bcc elemental iron, v_{Fe} defect, in the lowest-energy configuration along its migration path
functional: RPBE
change in the total moment from the defect: 0.2 μB